Calculated properties

tetragonal Mg<sub>4</sub>AuCu [I422], neutral magnesium-on-copper antisite, 48-atom host supercell, chemical potentials taken from the elemental phases by r2SCAN+SOC (remark: doubtful: it includes the strain energy of another functional's geometry) => formation energy 0.62 eV
SnGe [P63/mmc] by HSEsol => theoretical band gap 0.00 eV
ZrTiSi2Se2 [P4mm], neutral Ti vacancy, 48-atom cell by r2SCAN meta-GGA => mean outward shift of the defect site's first shell of neighbours 0.005 Å, largest shift of a host atom 0.095 Å
triclinic RhSi<sub>3</sub>As<sub>2</sub> [P1] by HSE06 hybrid DFT (remark: doubtful: the k-points may have missed a band edge, or a crossing of bands) => theoretical widest gap near the Fermi level 1.054 eV, theoretical gap between filled and empty levels 1.054 eV